compound	space group	system	functional	remark	result
CuAgSc2S3Te	Cm, no. 8	-	vdW-DF	doubtful: it includes the strain energy of another functional's geometry	enthalpy of formation -1.2 eV/atom
Cr6IrRh	Pm-3	-1% biaxial strain in the (001) plane	PET-OMat-S (machine-learned potential)	-	volume per atom 12 Å3/atom
InAlSe2	P4/mmm, no. 123	-	PET-OMat-S (machine-learned potential)	-	modulus of rigidity (Hill average) 19.38 GPa; VRH Young's modulus 50.85 GPa; elastic constant C11 71.04 GPa; elastic constant C12 35.81 GPa; elastic constant C13 29.25 GPa; elastic constant C33 75.34 GPa
Tl3BiTe4	I4/mmm, no. 139	-	PBEsol	-	volume per atom 32 Å3/atom